First-principles data

SnMgBi2O6 (R3); r2SCAN meta-GGA; calculated VBM–CBM gap 3.5 eV
ordered NaI0.5Cl0.5 (R-3m); r²SCAN+rVV10; modulus of rigidity 14 GPa; Young's modulus E 34 GPa
Co2Ga (Pnma); r2SCAN meta-GGA; volume per atom 12 Å³ per atom
benitoite-type BaSi4O9(11-23); r2SCAN meta-GGA (remark: perhaps lowered by a distortion); specific surface energy 1.4 J m⁻²
Ga3Co2Ti3 (P4/mmm); r2SCAN meta-GGA; K0 136 GPa
Y3SiN2 (P6_3/mmc); r²SCAN+rVV10; volume per atom 17 Å³ per atom
Sc2TeS (R3m); r2SCAN meta-GGA; calculated VBM–CBM gap 0.0 eV
ordered Mg0.25Cd0.75Te(210) (P-43m); r2SCAN meta-GGA; specific surface energy 0.4 J m⁻²
CuScSi (P-62m); r2SCAN meta-GGA; ρ 4.90 g/cm^3; energy above the lowest-energy combination of other phases -46 meV/atom; atomisation energy per atom 4.89 eV/atom; DOS at EF 0.16 per eV per atom; vs experiment: density 4.85 g/cm³ (Fe2P type, X-ray density, X-ray powder diffraction)
Er2Rh2Al (Immm); r2SCAN meta-GGA; volume per atom 19 Å³ per atom
SnCd2SiP4 (I-4), point defect Na_Cd; the study of a defect (r²SCAN, against HSE06's band edges, with one trapped carrier's self-interaction removed); ΔHf of the defect at EF = E_VBM + Eg/2 in its most favorable growth limit 0.84 eV
ZnCdHg2S4 (I-42m); r2SCAN meta-GGA; ΔHf -0.5 eV/atom
V64BC15 (I-4m2), spin-unpolarized; r2SCAN meta-GGA; ΔHf -0.2 eV/atom
ordered Mg0.2Cd0.8Te (I-4m2); HSE06 hybrid DFT; calculated VBM–CBM gap 1.9 eV
Ti8Sb (R-3), (10-11) surface; r2SCAN meta-GGA; specific surface energy 1.6 J m⁻²
SnTi5 (Cmcm); r2SCAN meta-GGA; calculated VBM–CBM gap 0.0 eV